DFT results

## the reaction cyclo[CH2CH2CH2CH2CH]* → cyclo[CH2CH2CH2CHCH]* + H* on Si-terminated PtSi(011) (axes b < a < c)
optB88-vdW//rev-vdW-DF2 results
remark: not checked against measurements
ΔE_rxn (species adsorbed separately): -0.23 eV

## 5-coordinated surface site of ScF3 (100), reaction Sc* + F* + SiI4(g) → ScI* + SiFI3(g) at a top Sc atom (originally bonded to 5 F), 1.62 nm² surface cell
RPBE//r2SCAN+rVV10 results
remark: not checked against measurements
reaction energy for uptake of the ligand: -0.12 eV

## monoclinic hafnium(IV) oxide (P21/c), defect pair of a niobium atom occupying a hafnium lattice site and an oxygen monovacancy, at the O site with 3 Hf neighbors (average distance 2.08 Å), spin moment 1 μB in the -2 charge state and 2 μB in the -3 charge state, with the -2 charge state in a metastable structure
DD-r2SCAN results
remark: a lower electronic state was found; the spin is unsure; such values missed their lab check
energy released on relaxing charge state -2 from the equilibrium geometry of charge state -3 to its own: 0.80 eV
S (q = -2, from the q = -3 geometry): 22
accepting-mode phonon energy ħΩ for charge state -2, along the -2/-3 configuration coordinate: 28 meV
energy released on relaxing charge state -3 from the equilibrium geometry of charge state -2 to its own: 0.80 eV
S (q = -3, from the q = -2 geometry): 22
accepting-mode phonon energy ħΩ for charge state -3, along the -2/-3 configuration coordinate: 28 meV

## H-covered Si(110), band of the bend of SiH bonded to Ge and two Si (4 modes per cell) at the reacting site before the step H* + H* → H2(g) (at two bonded surface atoms (Si-H and Ge-H)), 1.3 nm² cell
r2SCAN+rVV10 results
minimum harmonic wavenumber among the band's modes: 625 cm-1
upper end of the band's harmonic frequency range: 635 cm-1